Relaxed structures from a DFT study of Si on Al's site at the Al core of the 30° Shockley partial in AlSb (F-43m)

They can include metastable forms and reference structures, such as a clean host or a free molecule. Learned potentials proposed many of the starting structures, and made any amorphous part.

The defect in the perfect supercell (Al287Sb288Si, charge -1), relaxed in r2SCAN:
576
Lattice="22.7057 -21.4071 0 22.7057 21.4071 0 0 0 17.4789" pbc="T T T"
Sb 22.706 -18.732 0
Al 25.227 -17.841 0.001
Sb 17.657 -15.167 0.001
Sb 25.226 -15.166 0.001
Al 20.179 -14.274 0.001
Al 27.748 -14.273 -0.001
Sb 12.613 -11.599 0
Sb 20.179 -11.597 0.001
Sb 27.743 -11.6 0.002
Al 15.135 -10.706 0
Al 22.702 -10.706 0.001
Sb 15.136 -8.029 0
Sb 22.701 -8.029 0.002
Al 10.092 -7.137 0
Al 17.659 -7.136 0
Al 25.226 -7.141 0.001
Sb 10.092 -4.46 0
Sb 17.659 -4.46 0
Sb 25.229 -4.464 0
Sb 32.785 -4.512 -0.002
Sb 40.371 -4.459 0.006
Al 5.045 -3.57 0
Al 12.614 -3.566 0
Al 20.183 -3.568 0
Al 35.3 -3.61 0.01
Sb 5.047 -0.894 0
Sb 12.615 -0.891 0
Sb 20.183 -0.892 0.001
Sb 27.754 -0.899 0
Sb 42.893 -0.891 -0.001
Al 0.001 -0.002 0.001
Al 7.568 0.001 0
Al 15.137 0.004 0.001
Al 22.707 -0.002 0
Al 30.279 -0.011 -0.001
Sb 7.568 2.676 0
Sb 15.136 2.679 0
Sb 22.706 2.674 0
Sb 30.276 2.667 0
Sb 37.84 2.667 0.001
Al 10.09 3.573 0
Al 17.659 3.572 0.001
Al 25.23 3.565 0
Al 32.799 3.557 -0.001
Al 40.362 3.563 0
Sb 17.658 6.247 0.001
Sb 25.228 6.241 0
Sb 32.797 6.236 0
Al 20.182 7.137 0.002
Al 27.751 7.132 0
Al 35.319 7.131 0
Sb 20.182 9.811 0.004
Sb 27.751 9.808 0
Al 22.704 10.704 0.001
Al 30.274 10.7 0
Sb 22.711 13.379 0.003
Sb 30.276 13.377 0
Al 25.231 14.269 0.001
Sb 25.23 16.945 -0.001
Al 20.181 17.839 0.006
Al 21.442 -17.842 2.185
Sb 21.442 -15.166 2.186
Sb 29.013 -15.162 2.184
Al 16.396 -14.275 2.185
Al 23.964 -14.273 2.185
Sb 16.396 -11.598 2.186
Sb 23.962 -11.598 2.186
Sb 31.537 -11.59 2.179
Al 11.352 -10.706 2.185
Al 18.918 -10.705 2.186
Al 26.486 -10.706 2.185
Sb 11.354 -8.03 2.184
Sb 18.918 -8.028 2.186
Sb 26.487 -8.03 2.186
Sb 34.027 -8.021 2.151
Al 13.876 -7.136 2.185
Al 21.442 -7.137 2.186
Al 29.016 -7.145 2.176
Al 36.546 -7.13 2.17
Sb 6.309 -4.461 2.185
Sb 13.876 -4.46 2.185
Sb 21.444 -4.46 2.186
Sb 29.011 -4.468 2.186
Sb 36.588 -4.459 2.19
Al 8.831 -3.567 2.185
Al 16.398 -3.566 2.185
Al 23.969 -3.571 2.184
Al 31.541 -3.589 2.172
Al 39.115 -3.569 2.184
Sb 1.264 -0.893 2.186
Sb 8.832 -0.891 2.185
Sb 16.399 -0.89 2.185
Sb 23.968 -0.895 2.185
Sb 31.54 -0.908 2.182
Sb 39.102 -0.893 2.184
Al 3.785 0 2.186
Al 11.354 0.004 2.185
Al 18.922 0.002 2.186
Al 26.493 -0.006 2.184
Al 34.065 -0.018 2.175
Al 41.626 -0.005 2.183
Sb 3.785 2.675 2.185
Sb 11.354 2.679 2.184
Sb 18.921 2.678 2.186
Sb 26.491 2.671 2.185
Sb 34.06 2.662 2.182
Sb 41.626 2.673 2.185
Al 6.308 3.57 2.185
Al 13.875 3.579 2.183
Al 21.445 3.568 2.186
Al 29.015 3.561 2.184
Al 36.58 3.561 2.184
Sb 21.444 6.242 2.186
Sb 29.013 6.238 2.185
Sb 36.579 6.239 2.185
Sb 13.872 6.255 2.179
Al 8.83 7.144 2.183
Al 23.967 7.134 2.186
Al 31.536 7.129 2.184
Al 16.394 7.154 2.181
Sb 16.389 9.832 2.169
Sb 23.967 9.81 2.186
Sb 31.536 9.807 2.185
Al 11.36 10.714 2.173
Al 18.919 10.717 2.185
Al 26.49 10.701 2.186
Sb 18.943 13.387 2.183
Sb 26.494 13.377 2.186
Al 21.456 14.267 2.195
Al 29.015 14.269 2.186
Sb 21.451 16.944 2.187
Al 23.97 17.837 2.186
Sb 22.705 -18.734 4.37
Al 25.227 -17.84 4.37
Sb 17.657 -15.167 4.37
Sb 25.227 -15.165 4.37
Al 20.18 -14.274 4.37
Al 27.751 -14.271 4.369
Sb 12.612 -11.599 4.37
Sb 20.179 -11.597 4.371
Sb 27.751 -11.596 4.369
Al 15.135 -10.705 4.37
Al 22.702 -10.705 4.371
Al 30.277 -10.705 4.365
Sb 15.136 -8.029 4.37
Sb 22.702 -8.029 4.371
Sb 30.272 -8.029 4.369
Al 10.094 -7.137 4.369
Al 17.658 -7.135 4.37
Al 25.227 -7.14 4.369
Al 32.801 -7.146 4.357
Sb 10.093 -4.46 4.37
Sb 17.659 -4.459 4.37
Sb 25.228 -4.463 4.37
Sb 32.795 -4.468 4.367
Sb 40.367 -4.466 4.372
Al 5.048 -3.569 4.371
Al 12.615 -3.566 4.37
Al 20.183 -3.567 4.37
Al 27.754 -3.575 4.369
Al 35.318 -3.576 4.371
Sb 5.048 -0.893 4.37
Sb 12.615 -0.89 4.37
Sb 20.183 -0.891 4.371
Sb 27.754 -0.898 4.369
Sb 35.32 -0.899 4.37
Sb 42.888 -0.896 4.369
Al 7.57 0.002 4.37
Al 15.137 0.006 4.37
Al 22.708 -0.002 4.37
Al 30.28 -0.011 4.366
Al 37.843 -0.006 4.369
Sb 7.57 2.677 4.37
Sb 15.136 2.681 4.369
Sb 22.706 2.674 4.37
Sb 30.276 2.667 4.369
Sb 37.841 2.672 4.37
Al 10.092 3.573 4.37
Al 17.658 3.577 4.369
Al 25.23 3.564 4.37
Al 32.799 3.558 4.367
Al 40.364 3.563 4.37
Sb 10.091 6.247 4.368
Sb 25.229 6.24 4.37
Sb 32.797 6.236 4.369
Sb 17.655 6.253 4.367
Al 12.614 7.143 4.368
Al 20.181 7.138 4.37
Al 27.752 7.131 4.37
Al 35.318 7.132 4.37
Sb 12.61 9.816 4.366
Sb 20.179 9.811 4.368
Sb 27.752 9.807 4.37
Al 15.133 10.709 4.364
Al 22.703 10.702 4.37
Al 30.275 10.699 4.37
Sb 15.132 13.384 4.351
Sb 22.717 13.377 4.377
Sb 30.279 13.376 4.369
Al 17.664 14.263 4.359
Al 25.236 14.269 4.374
Sb 25.233 16.945 4.371
Al 20.183 17.833 4.369
Al 22.704 21.404 4.37
Al 21.442 -17.843 6.555
Sb 21.442 -15.166 6.555
Sb 29.013 -15.162 6.555
Al 16.396 -14.275 6.555
Al 23.965 -14.273 6.555
Sb 16.395 -11.598 6.555
Sb 23.965 -11.597 6.555
Sb 31.535 -11.593 6.555
Al 11.352 -10.706 6.555
Al 18.918 -10.705 6.555
Al 26.491 -10.706 6.555
Sb 11.354 -8.03 6.555
Sb 18.918 -8.028 6.555
Sb 26.488 -8.03 6.555
Sb 34.058 -8.026 6.555
Al 13.875 -7.135 6.555
Al 21.441 -7.137 6.555
Al 29.014 -7.142 6.555
Al 36.587 -7.144 6.555
Sb 6.312 -4.462 6.555
Sb 13.876 -4.459 6.555
Sb 21.443 -4.46 6.555
Sb 29.013 -4.464 6.555
Sb 36.581 -4.466 6.555
Al 8.832 -3.567 6.555
Al 16.398 -3.565 6.555
Al 23.968 -3.571 6.555
Al 31.54 -3.578 6.555
Al 39.105 -3.576 6.555
Sb 1.262 -0.895 6.555
Sb 8.832 -0.891 6.555
Sb 16.398 -0.888 6.555
Sb 23.969 -0.895 6.555
Sb 31.537 -0.9 6.555
Sb 39.104 -0.897 6.555
Al 3.784 -0.001 6.555
Al 11.354 0.004 6.555
Al 18.921 0.005 6.555
Al 26.495 -0.006 6.555
Al 34.06 -0.008 6.555
Al 41.626 -0.006 6.555
Sb 3.785 2.675 6.555
Sb 11.353 2.679 6.555
Sb 18.919 2.681 6.555
Sb 26.491 2.671 6.555
Sb 34.058 2.67 6.555
Sb 41.626 2.672 6.555
Al 6.307 3.57 6.555
Al 13.876 3.575 6.555
Al 21.444 3.568 6.555
Al 29.016 3.559 6.555
Al 36.58 3.563 6.555
Sb 13.874 6.249 6.555
Sb 21.443 6.242 6.555
Sb 29.014 6.237 6.555
Sb 36.579 6.24 6.555
Al 8.832 7.14 6.555
Al 16.396 7.145 6.555
Al 23.967 7.133 6.555
Al 31.537 7.128 6.555
Sb 16.394 9.82 6.555
Sb 23.966 9.808 6.555
Sb 31.536 9.806 6.555
Al 11.355 10.706 6.555
Al 18.92 10.705 6.555
Al 26.49 10.7 6.555
Sb 18.915 13.38 6.555
Sb 26.501 13.376 6.555
Al 21.44 14.267 6.555
Al 29.02 14.269 6.555
Sb 21.446 16.944 6.555
Al 23.968 17.836 6.555
Sb 22.705 -18.734 8.74
Al 25.227 -17.84 8.74
Sb 17.657 -15.167 8.74
Sb 25.227 -15.165 8.74
Al 20.18 -14.274 8.74
Al 27.751 -14.271 8.741
Sb 12.612 -11.599 8.74
Sb 20.179 -11.597 8.739
Sb 27.751 -11.596 8.741
Al 15.135 -10.705 8.74
Al 22.702 -10.705 8.739
Al 30.277 -10.705 8.745
Sb 15.136 -8.029 8.74
Sb 22.702 -8.029 8.739
Sb 30.272 -8.029 8.741
Al 10.094 -7.136 8.74
Al 17.658 -7.135 8.74
Al 25.227 -7.14 8.74
Sb 10.093 -4.46 8.74
Sb 17.659 -4.459 8.74
Sb 25.228 -4.463 8.739
Sb 32.795 -4.468 8.742
Sb 40.367 -4.466 8.738
Al 5.048 -3.569 8.739
Al 12.615 -3.566 8.74
Al 20.183 -3.567 8.74
Al 27.754 -3.575 8.741
Al 35.318 -3.576 8.739
Sb 5.048 -0.893 8.739
Sb 12.615 -0.89 8.74
Sb 20.183 -0.891 8.739
Sb 27.754 -0.898 8.741
Sb 35.32 -0.899 8.74
Sb 42.888 -0.896 8.741
Al 7.57 0.002 8.74
Al 15.137 0.006 8.741
Al 22.708 -0.002 8.74
Al 30.28 -0.011 8.744
Al 37.843 -0.006 8.741
Sb 7.57 2.677 8.74
Sb 15.136 2.681 8.741
Sb 22.706 2.674 8.74
Sb 30.276 2.667 8.741
Sb 37.841 2.672 8.74
Al 10.092 3.573 8.74
Al 17.658 3.577 8.741
Al 25.23 3.564 8.74
Al 32.799 3.558 8.743
Al 40.364 3.563 8.74
Sb 10.091 6.247 8.742
Sb 25.229 6.24 8.74
Sb 32.797 6.236 8.741
Sb 17.655 6.253 8.743
Al 12.614 7.143 8.742
Al 20.181 7.138 8.74
Al 27.752 7.131 8.74
Al 35.318 7.132 8.74
Sb 12.611 9.816 8.744
Sb 20.179 9.811 8.742
Sb 27.752 9.807 8.74
Al 15.133 10.709 8.746
Al 22.703 10.702 8.739
Al 30.275 10.699 8.74
Sb 22.717 13.377 8.733
Sb 30.279 13.376 8.741
Al 25.236 14.269 8.736
Sb 25.233 16.945 8.739
Al 20.183 17.833 8.741
Al 22.704 21.404 8.74
Al 32.801 -7.146 8.753
Sb 15.132 13.384 8.759
Al 17.664 14.263 8.751
Al 21.442 -17.842 10.925
Sb 21.442 -15.166 10.924
Sb 29.013 -15.162 10.925
Al 16.396 -14.275 10.925
Al 23.964 -14.273 10.925
Sb 16.396 -11.598 10.924
Sb 23.962 -11.597 10.923
Sb 31.537 -11.59 10.931
Al 11.352 -10.706 10.925
Al 18.918 -10.705 10.924
Al 26.486 -10.706 10.925
Sb 11.354 -8.03 10.925
Sb 18.918 -8.028 10.924
Sb 26.488 -8.03 10.924
Al 13.876 -7.136 10.925
Al 21.442 -7.137 10.924
Al 29.016 -7.145 10.933
Al 36.546 -7.129 10.94
Sb 6.309 -4.461 10.925
Sb 13.876 -4.46 10.925
Sb 21.444 -4.46 10.924
Sb 29.011 -4.468 10.925
Sb 36.588 -4.459 10.92
Al 8.831 -3.567 10.925
Al 16.398 -3.566 10.925
Al 23.969 -3.571 10.926
Al 31.541 -3.589 10.938
Al 39.115 -3.569 10.926
Sb 1.264 -0.893 10.924
Sb 8.832 -0.891 10.925
Sb 16.399 -0.89 10.925
Sb 23.968 -0.895 10.925
Sb 31.54 -0.908 10.928
Sb 39.103 -0.893 10.926
Al 3.785 0 10.924
Al 11.354 0.004 10.925
Al 18.922 0.002 10.924
Al 26.493 -0.006 10.926
Al 34.066 -0.018 10.935
Al 41.626 -0.005 10.927
Sb 3.785 2.676 10.924
Sb 11.354 2.68 10.926
Sb 18.921 2.678 10.924
Sb 26.491 2.671 10.925
Sb 34.06 2.662 10.928
Sb 41.626 2.673 10.925
Al 6.308 3.57 10.925
Al 13.875 3.58 10.927
Al 21.445 3.568 10.924
Al 29.015 3.561 10.926
Al 36.58 3.561 10.926
Sb 21.444 6.242 10.924
Sb 29.013 6.238 10.925
Sb 36.579 6.239 10.925
Sb 13.872 6.255 10.931
Al 8.83 7.144 10.927
Al 23.967 7.134 10.924
Al 31.536 7.129 10.926
Al 16.394 7.154 10.929
Sb 16.389 9.832 10.941
Sb 23.967 9.81 10.924
Sb 31.536 9.807 10.925
Al 11.36 10.714 10.937
Al 18.919 10.717 10.925
Al 26.49 10.701 10.924
Sb 18.943 13.387 10.926
Sb 26.494 13.377 10.924
Al 21.456 14.267 10.915
Al 29.015 14.269 10.924
Sb 21.451 16.945 10.923
Al 23.97 17.837 10.923
Sb 34.027 -8.021 10.959
Sb 22.706 -18.732 13.109
Al 25.227 -17.841 13.109
Sb 17.657 -15.167 13.109
Sb 25.225 -15.166 13.109
Al 20.179 -14.274 13.109
Al 27.748 -14.273 13.11
Sb 12.613 -11.599 13.11
Sb 20.179 -11.597 13.109
Sb 27.744 -11.6 13.108
Al 15.135 -10.706 13.11
Al 22.702 -10.705 13.109
Al 30.266 -10.703 13.118
Sb 15.136 -8.029 13.11
Sb 22.701 -8.029 13.108
Sb 30.274 -8.032 13.112
Al 10.092 -7.137 13.11
Al 17.659 -7.136 13.11
Al 25.226 -7.141 13.109
Sb 10.092 -4.46 13.11
Sb 17.659 -4.46 13.11
Sb 25.229 -4.464 13.11
Sb 32.785 -4.512 13.112
Sb 40.371 -4.459 13.104
Al 5.045 -3.57 13.11
Al 12.614 -3.566 13.11
Al 20.183 -3.568 13.11
Al 27.757 -3.578 13.113
Al 35.3 -3.61 13.1
Sb 5.047 -0.894 13.109
Sb 12.615 -0.891 13.11
Sb 20.183 -0.892 13.11
Sb 27.754 -0.899 13.11
Sb 35.328 -0.923 13.118
Sb 42.893 -0.891 13.111
Al 0.001 -0.002 13.109
Al 7.569 0.001 13.11
Al 15.137 0.004 13.11
Al 22.707 -0.002 13.11
Al 30.279 -0.011 13.111
Al 37.848 -0.012 13.122
Sb 7.568 2.676 13.11
Sb 15.136 2.679 13.11
Sb 22.706 2.674 13.11
Sb 30.276 2.667 13.11
Sb 37.84 2.667 13.109
Al 10.09 3.573 13.11
Al 17.659 3.572 13.109
Al 25.23 3.565 13.11
Al 32.799 3.557 13.111
Al 40.362 3.563 13.11
Sb 10.088 6.245 13.112
Sb 17.658 6.247 13.109
Sb 25.228 6.241 13.11
Sb 32.797 6.236 13.11
Al 20.182 7.138 13.108
Al 27.751 7.132 13.11
Al 35.319 7.131 13.11
Al 12.606 7.156 13.115
Sb 12.581 9.825 13.144
Sb 20.183 9.811 13.105
Sb 27.751 9.808 13.11
Al 15.105 10.699 13.137
Al 22.704 10.704 13.108
Al 30.274 10.7 13.11
Sb 15.119 13.377 13.116
Sb 22.711 13.379 13.107
Sb 30.276 13.377 13.109
Al 17.643 14.265 13.113
Al 25.231 14.269 13.109
Sb 25.23 16.945 13.11
Al 20.181 17.838 13.104
Al 32.827 -7.208 13.237
Al 21.447 -17.835 15.294
Sb 21.444 -15.161 15.294
Sb 29.01 -15.166 15.294
Al 16.396 -14.275 15.294
Al 23.966 -14.271 15.294
Sb 16.396 -11.598 15.294
Sb 23.963 -11.596 15.294
Sb 31.533 -11.593 15.294
Al 11.352 -10.706 15.294
Al 18.919 -10.705 15.294
Al 26.487 -10.706 15.294
Al 34.013 -10.562 15.294
Sb 11.353 -8.03 15.294
Sb 18.919 -8.029 15.294
Sb 26.482 -8.03 15.294
Sb 34.314 -7.939 15.294
Al 29.011 -7.152 15.294
Al 13.875 -7.136 15.294
Al 21.443 -7.137 15.294
Si 38.16 -6.579 15.296
Sb 6.309 -4.461 15.294
Sb 13.876 -4.46 15.294
Sb 21.444 -4.461 15.294
Sb 29.019 -4.471 15.294
Sb 36.566 -4.478 15.294
Al 8.83 -3.567 15.294
Al 16.398 -3.566 15.294
Al 23.969 -3.572 15.294
Al 31.551 -3.585 15.294
Al 39.09 -3.588 15.294
Sb 1.262 -0.896 15.294
Sb 8.831 -0.892 15.294
Sb 16.398 -0.89 15.294
Sb 23.968 -0.895 15.294
Sb 31.537 -0.906 15.294
Sb 39.127 -0.893 15.294
Al 3.783 -0.003 15.294
Al 11.353 0.004 15.294
Al 18.922 0.003 15.294
Al 26.494 -0.006 15.294
Al 34.062 -0.019 15.294
Al 41.632 0.01 15.294
Sb 3.783 2.673 15.294
Sb 11.353 2.678 15.294
Sb 18.921 2.678 15.294
Sb 26.491 2.671 15.294
Sb 34.061 2.661 15.294
Sb 41.633 2.683 15.294
Al 6.304 3.568 15.294
Al 13.874 3.576 15.294
Al 21.444 3.569 15.294
Al 29.015 3.561 15.294
Al 36.581 3.56 15.294
Sb 13.87 6.249 15.294
Sb 21.443 6.244 15.294
Sb 29.013 6.238 15.294
Sb 36.58 6.238 15.294
Al 8.825 7.147 15.294
Al 16.395 7.138 15.294
Al 23.966 7.135 15.294
Al 31.536 7.13 15.294
Sb 16.407 9.81 15.294
Sb 23.966 9.811 15.294
Sb 31.536 9.807 15.294
Al 18.931 10.708 15.294
Al 26.489 10.701 15.294
Sb 18.928 13.375 15.294
Sb 26.493 13.377 15.294
Al 21.445 14.264 15.294
Al 29.014 14.269 15.294
Sb 21.44 16.943 15.294
Al 23.961 17.834 15.294
Al 32.827 -7.208 17.352
Sb 12.58 9.825 17.445
Al 30.265 -10.703 17.47
Sb 30.274 -8.032 17.476
Al 27.757 -3.578 17.476
Sb 35.328 -0.923 17.471
Al 37.848 -0.012 17.467
Sb 10.088 6.245 17.477
Al 12.605 7.156 17.474
Al 15.105 10.698 17.452
Sb 15.119 13.376 17.473
Al 17.642 14.266 17.474
